Calculated properties

OsW₂Te₄ (space group P1̄) was studied in r²SCAN, where its electron effective mass equals 0.71 m_e. A neutral missing gallium atom (site 2 of 3) in Al₅Ga₃P₇As (space group R3m) (48-atom cell) was studied in r²SCAN, where its mean outward shift of the defect site's first shell of neighbours equals -0.096 Å and its largest shift of a host atom equals 0.106 Å. In the lab, NdH3O3 (P63/m) shows a = 6.42, c = 3.74 Å (Y(OH)3 type). Within GGA-PBEsol, hexagonal NdH₃O₃ is found to have a lattice constant a of 6.366 Å and a lattice constant c of 3.662 Å. Within GGA-PBEsol, the (101) surface plane of W₄VSi₃ (space group I4/mcm) (8.6 Å film) is found to have a calculated band gap of 0.00 eV. The (112̄0) surface plane of AlFe₄VSi₂ (space group R3̄m) (3.9 Å film) was studied in MVS (remark: doubtful), where its magnetic moment equals 1.03 μB/atom. Within PBEsol+SOC, MoGe₅N₈ (space group Pm) (middle pair) is found to have a net spin moment of the cell of 2.082 μB, a largest spin moment on one atom of 1.733 μB and a largest orbital moment on one atom, in size of 0.041 μB. Within HSE06, titanium-site germanium in lithium niobate-type magnesium titanium trioxide (1 in 8) (remark: doubtful: it includes the strain energy of another functional's geometry) is found to have a substitution energy of 4.74 eV. A neutral O interstitial in SrPtIn4 (space group P21/m) (24-atom cell, from the pure elements) was studied in r²SCAN (remark: doubtful: it includes the strain energy of another functional's geometry), where its formation energy equals -2.76 eV. stannite ZnCu₂GeTe₄ was studied in HSE06 (remark: doubtful), where its calculated widest gap near the Fermi level equals 0.458 eV and its calculated gap between filled and empty levels equals 0.458 eV. Within HSEsol, PrAsO4 (space group I41/a) is found to have a magnetic moment of 0.33 μB/atom. Within r²SCAN, a neutral Ge vacancy (site 8 of 9) in SnGe9Si6 (space group R3m) (48-atom cell, from the pure elements) (remark: doubtful) is found to have a formation energy of 2.82 eV. A neutral missing magnesium atom (site 2 of 2) in YMg₆Ca (space group P6̄m2) (48-atom cell, from the pure elements) was studied in r2SCAN+SOC (remark: doubtful: it includes the strain energy of another functional's geometry), where its formation energy equals 1.08 eV. Within r²SCAN, aluminum-site nickel in AlCuPt₂ (space group P4/mmm) (1 in 8) is found to have a lattice constant a of 3.962 Å, a lattice constant c of 3.487 Å, a mean distance from the doped site to its 12 nearest neighbours of 2.683 Å and a change in volume per atom of -0.519 %. Within BEEF-vdW, ordered HfTe₁.₅Se₁.₅ (space group Pm) (remark: doubtful) is found to have a density of states within about 0.4 eV of the Fermi level of 0.224 states/eV per atom. Within HSE06, neutral antisite hafnium on the ruthenium sublattice in AlRuCrHf (space group F4̄3m) (32-atom cell, from the pure elements) (remark: doubtful: it includes the strain energy of another functional's geometry) is found to have a formation energy of 3.95 eV. Sn substituting for Cu in CaCuO2 (space group P4/mmm) (25% Sn) was studied in r2SCAN-L, where its density of states within about 0.4 eV of the Fermi level equals 0.220 states/eV per atom. The (010) surface plane of Pb₅SSe₃Te (space group Cm) (6.5 Å film) was studied in HSE06, where its surface energy equals 0.40 J/m2. When undoped GaN (zincblende, F-43m) is measured, the band gap is 3.3 eV (direct). Gallium-site cadmium in zinc blende gallium mononitride (space group F4̄3m) (1 in 16) was studied in r²SCAN, where its calculated widest gap near the Fermi level equals 1.886 eV and its calculated gap between filled and empty levels equals 0.000 eV. Within r²SCAN, a neutral missing gallium atom (next to 4 N) in Ga₃N₂As (space group P6₃mc) (48-atom cell) is found to have a mean outward shift of the defect site's first shell of neighbours of 0.149 Å and a largest shift of a host atom of 0.317 Å. Cu₄LaSi₂ (space group P2/m) was studied in r²SCAN, where its lattice constant a equals 4.144 Å, its lattice constant b equals 4.152 Å, its lattice constant c equals 6.633 Å, its density equals 6.881 g/cm³, its mean distance to the nearest neighbour equals 2.492 Å and its mean distance from Cu to its 2 nearest neighbours equals 2.379 Å. Neutral interstitial fluorine in Ga₂In₃As₄Sb (space group Cm) (30-atom cell, from the pure elements) was studied in GGA-PBEsol, where its formation energy equals -1.57 eV. Copper-site silver in BiCuBa (space group P6̄m2) (1 in 8) was studied in GGA-PBEsol, where its density of states within about 0.4 eV of the Fermi level equals 0.345 states/eV per atom. Arsenic-site phosphorus (4-fold site) in RhIrLaAs₂ (space group Cmme) (1 in 12) was studied in r²SCAN, where its density of states within about 0.4 eV of the Fermi level equals 0.555 states/eV per atom. A neutral missing gold atom (next to 2 Au and 6 Sn) in Sn₂CuAu (space group P3̄m1) (36-atom cell, from the pure elements) was studied in MACE-MPA-0 (machine-learned potential), where its formation energy equals 0.54 eV.